DFT results

| Formula | Symmetry | Case | Theory | Result |
|---|---|---|---|---|
| NaO₃ | No. 4 | -0.5% [001] uniaxial strain | r²SCAN | d_max from O to its first coordination shell 1.352 Å; avg. transverse strain εT 0.189 % |
| ordered Zn₀.₂₅Hg₀.₇₅Te | No. 160 | in the ZnCd₃Te₄ lattice | r²SCAN | calculated electronic band gap 0.00 eV |
| BiInO₃ | No. 161 | - | DD-RSH-CAM | calculated electronic band gap 5.00 eV |
| Cd₂HgZn₃Se₆ | No. 156 | - | Stillinger-Weber (force field) | G_Hill 27.22 GPa; polycrystalline Young's modulus (Hill) 70.89 GPa; elastic stiffness constant C11 108.1 GPa; elastic stiffness constant C12 44.69 GPa; elastic stiffness constant C13 36.02 GPa; elastic stiffness constant C33 91.75 GPa |